First-principles data

Compound, Symmetry, Case, Functional, Remark, Result, experimental value
SRO, "Imma, orthorhombic", -, r2SCAN meta-GGA, -, density of states within about 0.4 eV of the Fermi level 0.292 states/eV per atom; spin polarisation near the Fermi level -85.18 %; largest spin moment on one atom 1.427 μB, "SrRuO3 (perovskite, Pnma): ordered moment = 1.4 μB (for Ru, neutron diffraction)"
TiTaCo3Cu, "R3m, rhombohedral", "Mn on the Ti site, sublattice concentration 1/4", DFT (PBEsol), -, density of states within about 0.4 eV of the Fermi level 1.331 states/eV per atom; spin polarisation near the Fermi level -11.52 %; net spin moment of the cell 4.362 μB; largest spin moment on one atom 2.865 μB, -
Nb3Rh, Pm-3n, "Cd substituting for Rh, 12.5% Cd", rMS-RPBEl, -, density of states within about 0.4 eV of the Fermi level 0.914 states/eV per atom, -
Zr5Ti2N7, I4/mmm, "Ta substituting for Zr (site 2 of 3), 10% Ta", HSE06 hybrid DFT, -, density of states within about 0.4 eV of the Fermi level 0.324 states/eV per atom, -
Ba4SrGaAl5, P-6m2, "neutral Ba vacancy (16-fold site), 44-atom cell", DFT (PBEsol), -, density of states within about 0.4 eV of the Fermi level 0.694 states/eV per atom, -
LaAg6Al2, P4/mmm, "neutral Ag vacancy (14-fold site), 36-atom cell", r2SCAN meta-GGA, -, density of states within about 0.4 eV of the Fermi level 0.426 states/eV per atom, -
Co2CuNiP2, "P-4m2, tetragonal", -, HSE06 hybrid DFT, -, density of states within about 0.4 eV of the Fermi level 0.324 states/eV per atom, -
SnGeIn4Se8, R3m, "neutral In-on-Se antisite (next to 1 Ge and 3 In), 28-atom cell", HISS, -, density of states within about 0.4 eV of the Fermi level 0.141 states/eV per atom, -
TiWB2, Amm2, "neutral Ti-on-W antisite, 28-atom cell", r2SCAN meta-GGA, -, density of states within about 0.4 eV of the Fermi level 0.218 states/eV per atom, -
HfNbSn2S8, "P3m1, trigonal", -, optB88-vdW, -, density of states within about 0.4 eV of the Fermi level 0.208 states/eV per atom, -
Sr3LaFe4O12, "Im-3m, cubic", "neutral O vacancy defect, 40-atom host supercell", r2SCAN meta-GGA, -, density of states within about 0.4 eV of the Fermi level 0.235 states/eV per atom; spin polarisation near the Fermi level -28.93 %; largest spin moment on one atom 3.571 μB, -
Sn3Si4, "C2/m, monoclinic", "neutral Sn on the Si site (site 4 of 4), 42-atom host supercell", HSE06 hybrid DFT, -, density of states within about 0.4 eV of the Fermi level 0.011 states/eV per atom, -
In7Sn3, "P63mc, hexagonal", "Mg on the In site (6-fold site), sublattice concentration 1/28", vdW-DF2, -, density of states within about 0.4 eV of the Fermi level 0.610 states/eV per atom, -
La4SnPTe2, "P2/m, monoclinic", "neutral P on the Te site (site 2 of 2), 32-atom host supercell", vdW-DF-cx, -, density of states within about 0.4 eV of the Fermi level 0.359 states/eV per atom, -
Ca5Ir3O12, P-62m, "Sr substituting for Ca (6-fold site), 1 in 10", mBEEF, -, density of states within about 0.4 eV of the Fermi level 0.511 states/eV per atom, -
TiAu8, "I4/mmm, tetragonal", "neutral Au vacancy defect (next to 10 Au and 2 Ti), 27-atom host supercell", HSE06 hybrid DFT, -, density of states within about 0.4 eV of the Fermi level 0.500 states/eV per atom, -
U2Fe2Sn, P4/mbm, "In substituting for Sn, 16.7% In", r²SCAN+SOC, "doubtful: the average over energy may be far from the value at the Fermi level itself, and can even change the other way", density of states within about 0.4 eV of the Fermi level 1.350 states/eV per atom, -
NbW3S7Se, "P3m1, trigonal", "P on the S site (site 6 of 7), sublattice concentration 1/21", rev-vdW-DF2, -, density of states within about 0.4 eV of the Fermi level 0.311 states/eV per atom, -
fcc iridium, "Fm-3m, cubic", "substitutional Mo, sublattice concentration 1/27", r²SCAN+SOC, -, density of states within about 0.4 eV of the Fermi level 0.789 states/eV per atom, -
Ag2CuIn, "C2/m, monoclinic", -, r2SCAN meta-GGA, -, density of states within about 0.4 eV of the Fermi level 0.286 states/eV per atom, -
NbSn5, Pmma, -, SCAN, -, density of states within about 0.4 eV of the Fermi level 0.444 states/eV per atom, -
W3VS7Se, "Pm, monoclinic", "neutral S vacancy defect (site 1 of 7), 24-atom host supercell", rVV10, -, density of states within about 0.4 eV of the Fermi level 0.300 states/eV per atom; spin polarisation near the Fermi level -6.68 %; net spin moment of the cell 1.01 μB; largest spin moment on one atom 0.501 μB, -
Sc3HfPd4, R-3m, -, r2SCAN meta-GGA, -, density of states within about 0.4 eV of the Fermi level 0.699 states/eV per atom, -
Sc2TaBC, "C2, monoclinic", -, MS-B86bl, -, density of states within about 0.4 eV of the Fermi level 0.505 states/eV per atom, -
PdNi7Ge4, "Pm, monoclinic", "Fe on the Ni site (site 2 of 7), sublattice concentration 1/14", SOGGA, -, density of states within about 0.4 eV of the Fermi level 0.510 states/eV per atom, -
TiZn, P4/mmm, "Ta substituting for Ti, 1 in 16", HSE06 hybrid DFT, -, density of states within about 0.4 eV of the Fermi level 0.677 states/eV per atom, -
Pd4CuIn, "C2/m, monoclinic", "neutral Cu vacancy defect, 36-atom host supercell", DFT (PBEsol), -, density of states within about 0.4 eV of the Fermi level 0.660 states/eV per atom, -
V2Ru3Ir3, P-6m2, "Au substituting for Ir, 1 in 9", r²SCAN+SOC, -, density of states within about 0.4 eV of the Fermi level 0.941 states/eV per atom, -
La2Zn2In3, P21/m, -, DFT (PBEsol), -, density of states within about 0.4 eV of the Fermi level 0.512 states/eV per atom, -
Pd3Au7, C2/m, -, r²SCAN+SOC, -, density of states within about 0.4 eV of the Fermi level 0.376 states/eV per atom, -
MgV2O4, I41/amd, "Au substituting for V, 1 in 8", HSE06 hybrid DFT, -, density of states within about 0.4 eV of the Fermi level 0.004 states/eV per atom; net spin moment of the cell 2 μB; largest spin moment on one atom 1.661 μB, -
Au5AgGa2, "I4/mcm, tetragonal", -, DFT (PBEsol), -, density of states within about 0.4 eV of the Fermi level 0.245 states/eV per atom, -